Simulation summary

Within rev-vdW-DF2, HfCp2Me2 adsorbed on W(110), with half a layer of O in threefold hollows (2×1) (adsorbed as the whole molecule, 0.88 per square nanometre) (remark: at best metastable, as a reacted form is lower in r2SCAN+rVV10) is found to have a shortest bond from adsorbate C to surface W of 2.33 Å.